DFT results

With r2SCAN+rVV10//rev-vdW-DF2, we obtain for the reaction AlCpCl* → Al(Cp)* + Cl* on Al/Sc-terminated Al3Sc(111) (remark: this method puts whole depositions too far uphill) a surface reaction energy ΔE, each adsorbate in its own cell of -0.18 eV.